MoSnS$_{4}$ in P3m1
functional: HSE06
computed band-gap energy: 0.00 eV

HfSiO4 in Fmmm, -0.8% uniaxial strain along [010]
functional: PBEsol
computed band-gap energy: 4.36 eV
experiment: unstrained HfSiO4 (amorphous): band gap = 6.0 eV

GaAgCs$_{2}$Br$_{6}$ in Fm-3m, using the Cs$_{2}$AgInBr$_{6}$ cell parameters
functional: HSEsol
computed band-gap energy: 1.12 eV

Ba2TiRuO6 in P4/mmm, -1.5% biaxial strain in the (001) plane, other dimensions held
functional: LDA
computed band-gap energy: 0.00 eV